HF-induced Si–O scission of Si(NH2)3-OSiH3 (SiON cluster model) in water, associative attack at 1 molar etchant, with 3 more water molecules included explicitly; DLPNO-CCSD(T)/CBS//B3LYP-D4 plus ωB97M-V/SMD solvation (remark: this method missed its lab check); Gibbs free energy of the reactant complex relative to the separated reactants at 25 °C: 11.1 kJ/mol; Gibbs energy of activation for TS1 measured from the separated reactants (Si-O formation and H transfer, 25 °C): 38.5 kJ/mol; Gibbs free energy of the first intermediate (adduct) relative to the separated reactants at 25 °C: -4.8 kJ/mol; free energy of the second transition state (2 hydrogen transfers) with respect to the isolated reactants at 25 °C: 1.9 kJ/mol; ΔG(IM2) relative to isolated reactants (adduct, T = 25 °C): -55.5 kJ/mol; Gibbs energy of the third activated complex (Si-F bond forming) minus the summed Gibbs energies of the individual reactants at 25 °C: -6.4 kJ/mol
aqueous cleavage of the Si-F bond of Si(OSiH3)2(OH)-F (a cluster model of fluorinated SiO2) by acid hydrolysis with H3O⁺, associative attack at 1 molar etchant, with 3 more water molecules included explicitly; ωB97M-V/C-PCM//B3LYP-D4 (remark: this method missed its lab check; probably too high, as the hydronium must stay beside the bond); Gibbs free energy of the reactant complex relative to the separated reactants at 25 °C: 44.0 kJ/mol; first transition-state free energy referenced to the reactants at infinite separation (silicon–oxygen bond formation, 25 °C): 74.3 kJ/mol; Gibbs free energy of the intermediate (adduct) relative to the separated reactants at 25 °C: 74.1 kJ/mol; free-energy change from the separated reactants to the second transition state (Si–F bond scission accompanied by hydrogen transfer) at 25 °C: 95.3 kJ/mol; G_rel of the product complex (25 °C, reference: infinitely separated reactants): 74.8 kJ/mol
the aqueous oxidation of the Si-Ge bond of SiH3-GeH3 (a cluster model of SiGe) by HO2⁻, 3 further explicit waters, etchant at 1 mol/L, multistep oxidation; LC-ωPBE-D3(BJ)/SMD//B3LYP-D4 (remark: this method missed its lab check); Gibbs free energy of the reactant complex relative to the separated reactants at 25 °C: 16.5 kJ/mol; first transition-state free energy referenced to the reactants at infinite separation (silicon–oxygen bond formation, 25 °C): 38.0 kJ/mol; Gibbs free energy of the intermediate (adduct) relative to the separated reactants at 25 °C: 25.5 kJ/mol; ΔG(isolated reactants → TS2) at 25 °C (Ge-O forms while Si-Ge and O-O break in TS2): 72.3 kJ/mol; G_rel of the product complex (25 °C, reference: infinitely separated reactants): -416.4 kJ/mol
Si-Si oxidation in the Si(OH)3-SiH3 silicon cluster model by H2O2(aq), with 3 extra water molecules treated explicitly, 1 mol L⁻¹ etchant, oxidation via a multistep mechanism; ωB97M-V/C-PCM//B3LYP-D4 (remark: this method missed its lab check); Gibbs free energy of the reactant complex relative to the separated reactants at 25 °C: 17.0 kJ/mol; Gibbs free energy of the first intermediate (adduct) relative to the separated reactants at 25 °C: 73.9 kJ/mol; ΔG(IM2) relative to isolated reactants (adduct, T = 25 °C): 54.4 kJ/mol; Gibbs energy of the third transition state relative to the separated reactants (Si-O forms, Si-Si breaks, O-O breaks and 2 H transfers, 25 °C): 99.8 kJ/mol; G_rel of the product complex (25 °C, reference: infinitely separated reactants): -541.3 kJ/mol
reaction of HF with Si(OSiH3)(OH)2–OSiH3 (model compound for SiO2) that cleaves the Si–O linkage in aqueous solution, 1 further explicit water, etchant at 1 mol/L, associative path; ωB97M-V/C-PCM//B3LYP-D4 (remark: this method missed its lab check); Gibbs free energy of the reactant complex relative to the separated reactants at 25 °C: 22.2 kJ/mol; relative Gibbs free energy of TS1 (Si-F bond forming and 2 H transfers, 25 °C, separated reactants set to zero): 85.6 kJ/mol; Gibbs free energy of the first intermediate (adduct) relative to the separated reactants at 25 °C: 28.0 kJ/mol; free energy of the second transition state (2 hydrogen transfers) with respect to the isolated reactants at 25 °C: 75.8 kJ/mol; ΔG(IM2) relative to isolated reactants (adduct, T = 25 °C): 43.5 kJ/mol; G_rel of the product complex (25 °C, reference: infinitely separated reactants): 13.6 kJ/mol
Si-O bond breaking by H2O in the water-solvated Si(OH)3-OSi(OH)3 cluster model of SiO2, no further explicit waters, etchant at 1 mol/L, associative path; ωB97M-V/C-PCM//B3LYP-D4 (remark: this method missed its lab check); Gibbs free energy of the reactant complex relative to the separated reactants at 25 °C: 2.3 kJ/mol; first transition-state free energy referenced to the reactants at infinite separation (silicon–oxygen bond formation, 25 °C): 96.9 kJ/mol; Gibbs free energy of the intermediate (adduct) relative to the separated reactants at 25 °C: 93.2 kJ/mol; free-energy change from the separated reactants to the second transition state (Si–O bond scission accompanied by hydrogen transfer) at 25 °C: 138.5 kJ/mol; G_rel of the product complex (25 °C, reference: infinitely separated reactants): 22.5 kJ/mol
breaking of the Si–F bond in Si(OH)F2-F by aqueous OH⁻, associative attack at 1 molar etchant, with 3 more water molecules included explicitly; ωB97M-V/C-PCM//B3LYP-D4 (remark: this method missed its lab check); Gibbs free energy of the reactant complex relative to the separated reactants at 25 °C: -54.6 kJ/mol; relative Gibbs free energy of TS1 (Si-O bond forming and 2 H transfers, 25 °C, separated reactants set to zero): -6.8 kJ/mol; Gibbs free energy of the intermediate (adduct) relative to the separated reactants at 25 °C: -81.0 kJ/mol; ΔG_TS2 relative to the free reactants (Si-F breaking, T = 25 °C): -45.7 kJ/mol; G_rel of the product complex (25 °C, reference: infinitely separated reactants): -67.5 kJ/mol
the aqueous cleavage of the Si-O bond of Si(CH3)(OH)2-OSiH3 (a cluster model of a low-k organosilicate) by NH3, 3 further explicit waters, etchant at 1 mol/L, associative path; ωB97M-V/C-PCM//B3LYP-D4 (remark: this method missed its lab check); Gibbs free energy of the reactant complex relative to the separated reactants at 25 °C: 31.3 kJ/mol; first transition-state free energy referenced to the reactants at infinite separation (silicon–nitrogen bond formation, 25 °C): 56.9 kJ/mol; Gibbs free energy of the intermediate (adduct) relative to the separated reactants at 25 °C: 63.2 kJ/mol; ΔG_TS2 relative to the free reactants (Si-O breaking, T = 25 °C): 116.9 kJ/mol; G_rel of the product complex (25 °C, reference: infinitely separated reactants): 86.1 kJ/mol
the aqueous cleavage of the Si-N bond of Si(OH)3-NH2 (a cluster model of silicon nitride) by NH2OH (by its O), 3 further explicit waters, etchant at 1 mol/L, associative path; DLPNO-CCSD(T)/CBS//B3LYP-D4 plus ωB97M-V/SMD solvation (remark: this method missed its lab check); Gibbs free energy of the reactant complex relative to the separated reactants at 25 °C: 26.5 kJ/mol; first transition-state free energy referenced to the reactants at infinite separation (silicon–oxygen bond formation, 25 °C): 55.6 kJ/mol; Gibbs free energy of the first intermediate (adduct) relative to the separated reactants at 25 °C: 25.1 kJ/mol; ΔG(IM2) relative to isolated reactants (adduct, T = 25 °C): -3.1 kJ/mol; ΔG‡ for Si-N bond cleavage via TS3 measured from the separated reactants at 25 °C: 19.4 kJ/mol; G_rel of the product complex (25 °C, reference: infinitely separated reactants): -20.8 kJ/mol
aqueous oxidation of the Si-H bond of Si(SiH3)(PH2)(OH)-H (a cluster model of silicon with phosphorus) by HO2⁻, with 3 extra water molecules treated explicitly, 1 mol L⁻¹ etchant, oxidation via a multistep mechanism; r2SCAN-D4/SMD//B3LYP-D4 (remark: this method missed its lab check); Gibbs free energy of the reactant complex relative to the separated reactants at 25 °C: -15.5 kJ/mol; first transition-state free energy referenced to the reactants at infinite separation (silicon–oxygen bond formation, 25 °C): 13.3 kJ/mol; Gibbs free energy of the intermediate (adduct) relative to the separated reactants at 25 °C: -10.2 kJ/mol; TS2 free energy relative to the sum of the isolated reactants (H-O forms as Si-H and O-O break with H transfer, T = 25 °C): 3.8 kJ/mol; G_rel of the product complex (25 °C, reference: infinitely separated reactants): -456.1 kJ/mol
the aqueous cleavage of the Si-Sn bond of SiF3-SnH3 (a cluster model of SiGeSn) by water, 3 further explicit waters, in pure water, associative path; LC-ωPBE-D3(BJ)/SMD//B3LYP-D4 (remark: this method missed its lab check); Gibbs free energy of the reactant complex relative to the separated reactants at 25 °C: 24.6 kJ/mol; first transition-state free energy referenced to the reactants at infinite separation (silicon–oxygen bond formation, 25 °C): 29.4 kJ/mol; Gibbs free energy of the first intermediate (adduct) relative to the separated reactants at 25 °C: 17.9 kJ/mol; ΔG(IM2) relative to isolated reactants (adduct, T = 25 °C): 15.7 kJ/mol; ΔG‡ for Si-Sn bond cleavage via TS3 measured from the separated reactants at 25 °C: 71.3 kJ/mol; Gibbs free energy of intermediate 3 (bond cleaved, new group on the central atom) relative to the separated reactants at 25 °C: 54.4 kJ/mol
hydrolytic cleavage of the Si-Si bond of SiH2(OH)-SiH3 in liquid water (cluster model for Si), extra explicit H2O: 3, medium: pure water, mechanism: direct with no adduct; LC-ωPBE-D3(BJ)/SMD//B3LYP-D4 (remark: this method missed its lab check); Gibbs free energy of the reactant complex relative to the separated reactants at 25 °C: 13.5 kJ/mol; ΔG(TS1) vs. separated reactants (Si-O forms, Si-Si breaks, H transfer, 25 °C): 117.7 kJ/mol; relative free energy of the post-cleavage intermediate carrying a new group on its center (25 °C, sum of isolated reactants set to zero): 95.5 kJ/mol; G_rel of the product complex (25 °C, reference: infinitely separated reactants): -82.2 kJ/mol